Simulation summary

* PdAu2Sn4 [C2/m]: HSE12s theoretical energy gap 0.00 eV
* GeSe (germanium(II) selenide) [Cm, no. 8], neutral point defect V_{Ge} (3-fold site), 30-site supercell, μ_Ge at the Ge-rich limit: DFT-r2SCAN defect formation enthalpy ΔHf 0.62 eV